Simulation summary

crystal  space group  system  theory  remark  result
Ba₈AuIn₂(001) slab  C2/m  d_slab = 7.6 Å  r2SCAN  -  γ_surf 0.48 J m-2
Ti₂VSi₃  Amm2  -  PBEsol  -  density of states within about 0.2 eV of the Fermi energy 0.654 states/eV per atom; modulus of rigidity (Hill average) 86.42 GPa; isotropic Young's modulus in the Voigt–Reuss–Hill (VRH) scheme 219.8 GPa; Poisson's ratio from the Hill-averaged bulk and shear moduli 0.272; longitudinal acoustic velocity (polycrystalline average) 7.673 km s⁻¹; transverse acoustic velocity v_T in polycrystalline form 4.295 km s⁻¹
MoCoNiSi₃  Pm  -  MACE-MPA-0 (machine-learned potential)  -  transverse acoustic velocity v_T in polycrystalline form 3.072 km s⁻¹; elastic-constant Debye temperature T_D 429.1 K
Mg₂Cd₂S₃Te  P3m1  Sb replacing Te, 1-in-4 replacement  PBEsol  -  ΔE_sub 1.24 eV
Ca₂LaNbO₆  Pc  P replacing O (site 6 of 6), 1-in-24 replacement  HSE06  -  unit-cell edge length a 5.653 Å; unit-cell parameter b 6.021 Å; unit cell dimension c 9.978 Å; average distance from the impurity site to its closest neighbour 2.462 Å; relative change in mean atomic volume 3.354 %
W₂SeTe₃  P2/m  2D sheet, 2-layer  LDA  -  ionization potential 4.75 eV
ScAgZn₂  Fm3̄m  Hf replacing Sc, 1-in-8 replacement  optB88-vdW  -  density of states within about 0.4 eV of the Fermi energy 0.383 states/eV per atom
A15 Mo₃Sn  -  Al replacing Mo, 1-in-24 replacement  PET-OMAD-S (machine-learned potential)  -  ΔE_sub 0.41 eV
CdCl₂  R3̄m  2D sheet, 3-layer  r²SCAN+D3(BJ)  -  electron affinity 3.98 eV
Na₂Li₂CaBi₂  R3̄m  Sn replacing Bi, 1-in-8 replacement  r2SCAN  -  unit-cell edge length a 4.958 Å; unit cell dimension c 26.09 Å; average nearest-neighbor distance at the 3-coordinate dopant site 2.833 Å; relative change in mean atomic volume -0.344 %
Sc₅AsTe₅(100) slab  C2/m  d_slab = 18.1 Å  HSE06  doubtful: it includes the strain energy of another functional's geometry  γ_surf 0.97 J m-2
Li₄SrAs₂(112̄0) slab  R3̄m  d_slab = 4.4 Å  SCAN  -  electron affinity 2.16 eV
FePt₄(110) slab  I4/m  d_slab = 4.3 Å  HSE06  -  work function 5.46 eV
Ba₄SiCl₄(110) slab  C2/m  d_slab = 13.2 Å  WC  -  calculated E_gap 0.73 eV
YAu6Al  C2/m  -  PBEsol  without LO-TO splitting  highest phonon wavenumber at q = 0 (without LO–TO splitting) 265 cm^-1
SrZrCu10  Pmmm  -  r2SCAN  -  density of states within about 0.4 eV of the Fermi energy 0.521 states/eV per atom
V4W3Mn  P4/mmm  (110) surface, 10.6 Å film  LDA  -  density of states within about 0.2 eV of the Fermi energy 0.842 states/eV per atom
Y₃C(010) slab  Immm  d_slab = 5.0 Å  HSE12s  doubtful  density of states within about 0.2 eV of the Fermi energy 0.543 states/eV per atom
Ga2Al2As3Sb  P3m1  Si substituting for Al (site 2 of 2), 1 in 8  HSE06  -  ΔE_sub 2.06 eV
MgPd₂Sb(110) slab  Fm3̄m  d_slab = 11.4 Å  r²SCAN+SOC  -  work function 4.29 eV
Ta₂W₂S₇Te  P3m1  Nb replacing W (next to 3 S and 3 Te), 1-in-8 replacement  HSE06+D3(BJ)  doubtful: it includes the strain energy of another functional's geometry  ΔE_sub -0.84 eV
Fr₃OI  P6₃/mmc  H replacing O, 1-in-6 replacement  r2SCAN  -  unit-cell edge length a 8.431 Å; unit cell dimension c 7.399 Å; average nearest-neighbor distance at the 6-coordinate dopant site 3.150 Å; relative change in mean atomic volume 4.311 %
K₂AgVSe₄  Fddd  As replacing Se, 1-in-16 replacement  r2SCAN  -  calculated energy gap between occupied and unoccupied states 0.502 eV
YZrCo2  P4/mmm  (110) surface, 4.5 Å film  HSE06  doubtful  work function 3.68 eV
Rh2Ni3  R-3m  (10-11) surface, 4.5 Å film  PBEsol  -  avg. NN distance r_NN 2.413 Å; film thickness t from the outermost nuclear positions 3.623 Å; shortest interatomic contact 2.365 Å
Hf₃ZrN₂  P3̄m1  W replacing Zr, 1-in-6 replacement  r²SCAN+SOC  -  density of states within about 0.4 eV of the Fermi energy 0.569 states/eV per atom
Ca₆Ir₆AlGa₂  Immm  -  PET-OMat-S (machine-learned potential)  -  mean atomic volume 20.8 Å3/atom
Sc₃FeC₄(010) slab  Immm  d_slab = 10.8 Å  r2SCAN  -  γ_surf 2.43 J m-2
SrLaCoH₆(110) slab  F4̄3m  d_slab = 10.3 Å  HSE06  doubtful: it includes the strain energy of another functional's geometry  γ_surf 0.87 J m-2
Hf6Zr2Mn  P-62m  neutral Hf vacancy (14-fold site), 27-atom cell  r2SCAN  -  maximum atomic displacement in the host lattice 0.534 Å
HfZr₃S₆Se₂  P2/m  vanadium replacing Zr (site 3 of 3), 1-in-6 replacement  DSH  doubtful: the moment doesn't fit the electron count, so bands are partly filled on this k-mesh  calculated maximum bandgap in the neighbourhood of the Fermi energy 0.879 eV; calculated energy gap between occupied and unoccupied states 0.000 eV; net spin magnetic moment per cell 2 μ_B; largest local spin magnetic moment μ_spin 1.839 μ_B
Hf₂Co₂Zn(010) slab  Immm  d_slab = 10.3 Å  PBEsol  -  calculated E_gap 0.00 eV